Computed values

r²SCAN run on Sc4InN2S (space group P-6m2) finished: absorption of a small sphere in water (400 to 700 nm) = 21 μm²/μm³, absorption of a small sphere in water (700 to 1350 nm) = 7.8 μm²/μm³
r²SCAN run on Cu6Ag (space group Immm) finished: resistivity times mean free path along worst axis = 7.94 ×10⁻¹⁶ Ω m²
r2SCAN+U run on MnP4O12 (space group C2/c) finished: volume = 12.4 Å³/atom
r2SCAN+rVV10 run on Ba2PtSe (space group P4/mmm) finished: elastic constant (C11) = 67.7 GPa, elastic constant (C12) = 41.4 GPa, elastic constant (C13) = 14.0 GPa, elastic constant (C33) = 94.7 GPa, elastic constant (C44) = 14.6 GPa, elastic constant (C66) = 39.6 GPa
r2SCAN+U+rVV10 run on CoSeO4·5H2O (space group P-1) finished: nearest neighbours (H–O) = 0.97 Å, nearest neighbours (Se–O) = 1.64 Å, nearest neighbours (Co–O) = 2.02 Å
r²SCAN run on La3Mg3Pt2In (space group P-62m) finished: colour CIELAB (L*) = 79, colour CIELAB (a*) = 0.00, colour CIELAB (b*) = 4, colour CIELAB (C*) = 4
r²SCAN run on SrCo2Al3 (space group Cmcm) finished: mean Bader basin volume (Sr) = 19.3 Å³, mean Bader basin volume (Co) = 23.3 Å³, mean Bader basin volume (Al) = 13.0 Å³
r2SCAN+rVV10 run on C16H12FeN8 (space group C2/c) finished: electron mass (at 2° from a) = 1.9 m_e, electron mass (at 2° from the normal to the ab plane) = 26 m_e
r2SCAN+rVV10 run on Na2ZnGeBr6 (space group R3) finished: mean Bader charge (Na) = 0.88 e, mean Bader charge (Zn) = 1.02 e, mean Bader charge (Ge) = 0.99 e, mean Bader charge (Br) = -0.63 e
r2SCAN+rVV10 run on Rb2LiYAt6 (space group Fm-3m) finished: electron density of states mass = 4.8 m_e, effective density of conduction states at 300 K = 2.6e+20 per cm³, distance to the next conduction band = 0.00 eV, hole mass = 0.98 m_e, hole density of states mass = 4.1 m_e, effective density of valence states at 300 K = 2.1e+20 per cm³
r²SCAN run on K2SrAcO4 (space group P2/m) finished: computed whole band gap of the insulating spin = 4.08 eV
r²SCAN run on VNiRhIr (space group Pmmm) finished: energy of formation = -0.38 eV/atom